Compound  System  Functional  Remark  Result
15R-ZnS(11-20)  5.7 Å film  PBE+U  doubtful: it includes the strain energy of another functional's geometry  surface energy 0.48 J/m²
beta-GaNi  point defect Cu_Ni, 1 in 16  revPBE  doubtful: it includes the strain energy of another functional's geometry  substitution energy 0.68 eV
B1 LiCl(110)  12.6 Å film  GGA-PBEsol  -  mean distance to the nearest neighbour 2.443 Å
Rh2S3  thin film exposing the (0001) face, about 8 Å thick  HSE06@PBE  -  electron affinity 4.97 eV